DFT results

Q: What does r²SCAN0 give for Cd4MgS3Se2 [P1]?
A: The theoretical largest gap near EF is 3.116 eV and the theoretical occupied-unoccupied gap is 3.116 eV.

Task: estimate the DD-r²SCANH result for Zn substituting for Mg in MgAl2O4 spinel [Fd-3m] (1 in 8).
Answer: theoretical largest gap near EF 9.082 eV and theoretical occupied-unoccupied gap 9.082 eV

Task: estimate the hybrid DFT (HSE06) result for gallium aluminum phosphide (Ga4Al3P7) [Imm2].
Answer: theoretical largest gap near EF 2.296 eV and theoretical occupied-unoccupied gap 2.296 eV

Task: estimate the DD-r²SCANH result for a Ca-for-Na substitution (Ca_Na) in potassium sodium indium bromide (K2NaInBr4) [P2/m] (on 1 of 4 sublattice sites).
Answer: theoretical largest gap near EF 3.973 eV, theoretical occupied-unoccupied gap 0.000 eV, net spin magnetization integrated over the cell 1 μB and maximum spin magnetic moment on a single atom 0.077 μB